{"compound": "free-standing wz-AlN(10-10) (bulk space group P6_3mc, thickness of 6 cation layers)", "system": "bare 3×2 supercell of 92 Å² with 1 In substituting for Al, dopants in the surface cation layer", "method": "LDA on r2SCAN+rVV10 geometries", "remark": "not checked against measurements", "solution energy (taking up wurtzite InN and giving off wurtzite AlN) [eV per In]": -0.145, "change in E_vac(dopant side) − E_vac(far side) due to doping [eV]": -0.13}